Q: What does HISS give for hydrogen interstitial (H_i) in amorphous Ga₂O₃ (remark: a learned potential made the glass; leaves out levels buried in the valence band)?
A: The σ(occupied KS H level) over sites, q = -1 is 0.28 eV.

Task: estimate the HSE result for H interstitial in 10:1:1 (In:Ga:Zn) amorphous In-Ga-Zn oxide (remark: a learned potential made the glass; probably too shallow; leaves out levels buried in the valence band).
Answer: σ(occupied KS H level) over sites, q = -1 0.17 eV

Q: What does r²SCAN give for interstitial hydrogen in amorphous indium gallium oxide (In:Ga = 1:1) (remark: a learned potential made the glass; probably too shallow; leaves out levels buried in the valence band)?
A: The σ(occupied KS H level) over sites, q = -1 is 0.20 eV.

Task: estimate the HSE06 (relaxed in HSE06) result for H interstitial in 1:3:6 (In:Ga:Zn) amorphous In-Ga-Zn oxide (remark: a learned potential made the glass; probably too shallow; leaves out levels buried in the valence band).
Answer: σ(occupied KS H level) over sites, q = -1 0.17 eV